## HfTi2N3 (P-3m1), Se substituting for N (next to 3 Hf and 3 Ti), 1 in 12
DFT-PBE results
DOS within ~0.4 eV of E_F: 0.430 states/eV per atom

## ordered Ge0.5Si4.5C2 (No. 8)
DFT-r2SCAN results
DOS within ~0.4 eV of E_F: 0.082 states/eV per atom

## LaPd2Sb2 (No. 129), Ge(Sb) center (5-fold site), 25% Ge doping
DFT-PBEsol results
DOS within ~0.4 eV of E_F: 0.467 states/eV per atom

## Ni3Fe (No. 139)
vdW-DF-cx results
DOS within ~0.4 eV of E_F: 1.020 states/eV per atom
spin polarization near the Fermi level: -52.96 %
maximum spin magnetic moment on a single atom: 2.730 μB
lab value: Ni3Fe (Cu3Au type, Pm-3m): ordered moment 2.97 μB (for Fe, ordered, neutron diffraction)

## LiBeIrCu (No. 216)
rSCAN results
DOS within ~0.4 eV of E_F: 0.241 states/eV per atom

## YLaSb2Te2 (P4mm), neutral Sb vacancy, 24-atom cell
DFT-PBE results
remark: doubtful
DOS within ~0.4 eV of E_F: 0.277 states/eV per atom

## Mn2CoNiP2 (No. 11), Fe(Mn) center (site 1 of 2), 12.5% Fe doping
DFT-r2SCAN results
DOS within ~0.4 eV of E_F: 0.473 states/eV per atom
spin polarization near the Fermi level: -28.50 %
total magnetization of the cell: 21.76 μB
maximum spin magnetic moment on a single atom: 2.909 μB

## TiCrC2 (R-3m)
DFT-r2SCAN results
DOS within ~0.4 eV of E_F: 0.526 states/eV per atom

## ordered Ta0.8Nb0.2N (No. 187), v(Ta)^× center (site 2 of 2), 40-atom supercell
DFT-PBEsol results
DOS within ~0.4 eV of E_F: 0.213 states/eV per atom

## Cu2AlSn (No. 187), Cu(Al)^× center, 32-atom supercell
DFT-PBEsol results
DOS within ~0.4 eV of E_F: 0.363 states/eV per atom

## Ti3CN2 (P-3m1), Se substituting for N, 1 in 8
WC results
remark: doubtful: the average over energy may be far from the value at the Fermi level itself, and can even change the other way
DOS within ~0.4 eV of E_F: 0.372 states/eV per atom

## LiCa3 (No. 221)
DFT-PBE results
DOS within ~0.4 eV of E_F: 0.986 states/eV per atom
unscreened plasma energy averaged over polarisation directions: 3.607 eV
(ρλ)_avg over directions: 15.50 10⁻¹⁶ Ω m²